Task: estimate the r²SCAN result for interstitial O at the metastable form of the coincidence interface of Al-terminated θ-CuAl2(001) with N-terminated WC-type TaN(0001) (lowest-energy site, one solute atom per 1.08 nm², 3:15 surface unit cell match, twist angle 15°, TaN strain 0.1% and -3.7%) (remark: an idealized interface, with no sites tried inside the TaN; the clean interface may be only metastable; a lower structure may exist).
Answer: shortest O-Al distance from the solute 1.80 Å and Voronoi volume of the O solute 9.9 Å³

Task: estimate the r²SCAN result for interstitial O at the Σ5 (210)[001] symmetric tilt grain boundary in CsCl-type NiAl (most stable site, one solute atom per 0.73 nm²).
Answer: shortest O-Al distance from the solute 1.87 Å, shortest O-Ni distance from the solute 2.47 Å, Bader charge of the O solute -1.87 e and Voronoi volume of the O solute 9.6 Å³

Q: What does r²SCAN give for interstitial O at the Al3Sc(111)/N-terminated TiN(111) coincidence interface (lowest-energy site, one solute atom per 0.87 nm², 1:4 surface unit cell match, twist angle 0°, TiN strain -3.4% and -3.4%) (remark: an idealized interface, with no sites tried inside the TiN)?
A: The shortest O-Al distance from the solute is 1.80 Å, the shortest O-Sc distance from the solute is 2.07 Å and the Voronoi volume of the O solute is 10.2 Å³.

Task: estimate the r²SCAN result for interstitial O at the Σ3 (112)[1-10] symmetric tilt grain boundary in L12 Al3Sc (most stable site, solute coverage of 1 atom per 1.64 nm²).
Answer: shortest O-Al distance from the solute 1.82 Å, shortest O-Sc distance from the solute 2.08 Å, Bader charge of the O solute -1.75 e and Voronoi volume of the O solute 11.8 Å³

Task: estimate the r²SCAN result for interstitial O at the metastable form of the coincidence interface of RuAl(110) with O-terminated α-quartz SiO2(0001) (most stable site, one solute atom per 1.26 nm², matched at 10:6 surface cells, rotated by 0°, SiO2 strained by 1.1% and -1%) (remark: an idealized interface, with no sites tried inside the SiO2; the partner has distorted; the clean interface may be only metastable; may not be fully relaxed; the host has moments that may be an artifact; the interface was relaxed in a higher electronic state).
Answer: shortest O-Al distance from the solute 1.74 Å, shortest O-Ru distance from the solute 2.19 Å, Bader charge of the O solute -1.55 e and Voronoi volume of the O solute 14.1 Å³

Q: What does r²SCAN+rVV10 give for interstitial O at the coincidence interface of NiAl(110) with two sheets of graphene (most stable site, one solute atom per 1.04 nm², matched at 9:20 surface cells, rotated by 30°, graphene strained by 0.8% and -1.2%) (remark: an idealized interface, with no sites tried inside the graphene)?
A: The shortest O-Al distance from the solute is 1.80 Å, the shortest O-Ni distance from the solute is 1.95 Å, the Bader charge of the O solute is -1.58 e and the Voronoi volume of the O solute is 13.1 Å³.